DFT results

Sn2Pb2Si4C5Ge3 (Pm); DFT-PBEsol; average volume per atom 17.5 Å³ per atom
Al4SbPAs2 (Pm), As_i^{0} center, 32-atom cell; DFT-PBEsol; greatest distance moved by any host atom 1.058 Å
TaCo2Al (P4/mmm), (110) face, 3.9 Å film; DFT-PBEsol; γ_surf 2.40 J/m^2
Ti2GeO6 (C2); DFT (LDA) (remark: doubtful: it includes the strain energy of another functional's geometry); ΔH_mix relative to TiO2 (P3221) and GeO2 (P3221) -1.044 meV per atom
YTaC2 (R-3m), Nb_Ta center, 1 in 7; DFT (LDA); average DOS within approximately ±0.4 eV of the Fermi level 0.184 states/eV per atom
K2PbP3 (R-3m); DFT-PBEsol (remark: doubtful); average DOS within approximately ±0.4 eV of the Fermi level 0.329 states/eV per atom
CuAl2 (P-3m1), Ag_Cu center, 1 in 9; DFT-PBEsol; length of lattice vector a 2.855 Å; c-axis lattice parameter 6.199 Å; ⟨dNN⟩ (dopant site, 12-fold coordination) 2.751 Å; change in cell volume per atom 1.468 %
Pb2SnSiO6 (R-3); PBE+D3; ΔH_mix relative to PbSnO3 (R3c) and PbSiO3 (R3c) -4.186 meV per atom
chalcopyrite CdGeAs2, (110) face, 16.8 Å film; DFT-r2SCAN; γ_surf 0.59 J/m^2
InTaS2Se2 (Pm), 2D sheet, 3 layers; DFT-HSE06; calculated energy band gap 0.48 eV
GeSiO4 (Cmmm), neutral Ge vacancy, under +1.6% of biaxial strain in the (001) plane ({001} on the underlying tetragonal axes), 24-atom cell, from the pure elements; SevenNet-0 (machine-learned potential); defect formation enthalpy ΔHf 10.65 eV
Hg6ZnSeTe6 (R3m), P_Te center (site 3 of 6), 5.56% P; DFT-PBE (remark: doubtful); c-axis lattice parameter 79.41 Å
InGaN2, (11-20) film, about 8 Å thick (on the ordered crystal's own axes), with Sb for the outermost In; SCAN; electron affinity χ 3.63 eV
Co5Pd (Cm), V_Co^{0} center (site 4 of 5), 36-atom cell, Pd-rich; DFT-r2SCAN (remark: doubtful: it includes the strain energy of another functional's geometry); defect formation enthalpy ΔHf 1.81 eV
Mo3ReS5Se3 (Pm); rev-vdW-DF2; average distance from Se to its 3 nearest neighbors 2.533 Å
SnGe4Si (P3m1), (11-20) face, 8.2 Å film, hydrogen-capped; PW91; ionization energy 4.56 eV